DFT results

Q: What does rev-vdW-DF2//r2SCAN+rVV10 give for the ligand transfer O* + CF4 → O-CF3* + F*, which hands F to a top In atom (originally bonded to 5 O) on In2O3 (bixbyite), (111) surface, no adsorbates (1.78 nm^2 surface supercell) (remark: not checked against measurements; the ligand ends on another atom)?
A: The reaction energy with the separated reactants as the zero of energy is -1.69 eV.

Task: estimate the r2SCAN result for In on As's site near the interface of HfO2 on In-terminated InAs(001) (8.2 Å into the InAs from interface 1, the upper cation-terminated (001) face of InAs against HfO2, at a site bonded to 4 In, Fermi level at the VBM of InAs, against tetragonal In and grey As) (remark: one site in one model; includes a wider rearrangement of the stack; not checked against measurements).
Answer: formation energy, charge state +3 2.95 eV

Task: estimate the LAK on r2SCAN geometries result for an H atom (neighbours Zn at 1.63 Å (which has 3 O), Zn at 1.77 Å (4 O); nearest O at 2.71 and 2.71 Å) at an O vacancy holding one H (charge 0; as H on metal; the missing O was bonded to 2 In and 2 Zn; nearest metals Zn at 2.0 Å, In at 2.1 Å, In at 2.1 Å, Zn at 3.2 Å and Zn at 3.5 Å) in amorphous In-Ga-Zn-O (In:Ga:Zn = 5:1:3) (remark: a learned potential made the glass; it may ionize in a larger cell; this form is never the stable one in HSE06).
Answer: s-like net spin within the atom's PAW radius 0.016 electrons

Task: estimate the HSE06 ΔSCF result for a Si atom (bonded to 3 O at 1.65 to 1.70 Å and 1 Si at 2.36 Å; 1.3 Å from the defect's centre; 1.5 Å into the amorphous SiO2 from the interface) at an O vacancy (charge -2; 0.4 Å into the amorphous SiO2 from the interface) in a stack of SiO2/Si3N4 stack (remark: atoms' shifts narrowly missed their lab check; one small model of the interface; the carrier is trapped on other atoms nearby; the frozen core made Si's shifts 12% too large in test molecules).
Answer: XPS binding-energy shift of Si 2p from the same atom's defect-free value -2.47 eV

Task: estimate the r2SCAN ΔSCF result for the vacancy-P pair (V_{Si}–P_{Si}) in hafnon (hafnium(IV) silicate) (charge -3, atom: O with 1 P at 1.54 Å and 2 Hf at 2.19 to 2.40 Å, 1.5 Å from the defect) (remark: such values missed their lab check).
Answer: O 1s core-level shift (CLS) referenced to the ideal bulk crystal 0.49 eV, O 1s BE shift due to initial-state effects, relative to the perfect lattice 0.33 eV and final-state contribution to the O 1s core-level shift relative to the perfect crystal 0.16 eV

Q: What does harmonic transition-state theory on rev-vdW-DF2 give for the reaction AlH3(N(CH3)3)* → AlH2(N(CH3)3)* + H* on Al-terminated θ-CuAl2(001) precovered with 0.5 iPr-amd per nm² (1.83 nm² cell, iPr-amd: N,N'-diisopropylacetamidinate) (remark: this method missed its lab check on clean surfaces' barriers; may be too fast, as any rise to the separated fragments isn't counted)?
A: The log10 of the forward rate constant in s⁻¹ at 200 °C is 7.3, the log10 of the forward rate constant in s⁻¹ at 300 °C is 8.4, the log10 of the forward rate constant in s⁻¹ at 400 °C is 9.2 and the log10 of the unblocked reaction probability per gas-surface encounter at 300 °C (no blocking by the layer) is 0.0.

Q: What does r2SCAN-D4//ωB97X-D3(BJ) give for an intermediate of the gas-phase ligand exchange ZrF4 + TiCl4 → ZrClF3 + TiCl3F (singlet, with both the old and the new bonds) (remark: not checked against measurements)?
A: The enthalpy at 298 K with respect to the infinitely separated reactants is -28.8 kJ mol⁻¹.

Task: estimate the r2SCAN molecular dynamics result for one impact of a neutral 25 eV Cl atom on clean Mo(110) surface (impact along the surface normal, target point offset 0.1 Å from the highest Mo, initial lateral distances 0.10 Å to top Mo and 1.47 Å to subsurface Mo (2.1 Å deep), substrate temperature 0 K, depths referenced to the highest host atom, positive inward) (remark: one trajectory, not a mean).
Answer: shortest projectile–atom distance in the 38.1 fs snapshot 3.35 Å

Task: estimate the BEEF-vdW on rev-vdW-DF2 geometries result for an ordered monolayer of the carboxylic acid C7H6O2 (R-COOH → RCOO* + ½ H2, R = phenyl) on bare Pd(111) (4.36 molecules per nm², 2 per cell) (remark: this kind of calculation missed its lab check; r2SCAN+rVV10's magnetism here may be an artefact; such changes were mostly too negative).
Answer: coating-induced work function change -1.37 eV

Q: What does rev-vdW-DF2 give for the elementary step SiH2I2* → SiHI2* + H* over Co/Si-terminated CoSi(100) with 20.5 Co adatoms per nm² (cell cross-section 1.17 nm^2) (remark: this method missed its lab check on clean surfaces' barriers; the saddle is mainly another motion than the bond's breaking; it binds differently on the clean surface; the clean surface's value is doubtful; further bonds break past the saddle)?
A: The coverage-induced shift of the transition-state energy from its clean-surface value, both relative to the gas phase is 0.50 eV.

Q: What does HSE06-D3(BJ) on r2SCAN+rVV10 geometries give for one bromine atom on free-standing monolayer hexagonal BN with a four-atom pore made by removing one N and its three neighbours (remark: r2SCAN+rVV10 missed the one such barrier measured; bonds of the sheet break open; the top is no saddle, but the path's highest minimum; only between two bound sites, not for getting free; leaving the opening costs more; partly strain, at r2SCAN+rVV10's lattice constant)?
A: The E_pen from the most stable site is 1.01 eV.

Q: What does optB86b-vdW give for monolayer boron phosphide on a polar monolayer of α-In2Se3-type Ga2S3 (2×2 on √3×√3 cells, rotated by 30°, the polar layer strained to fit, the polar layer's dipole away from boron phosphide, which lies on its sixfold side) (remark: not checked against measurements; rough, as the gap is nearly or fully closed)?
A: The calculated VBM–CBM gap is 0.02 eV.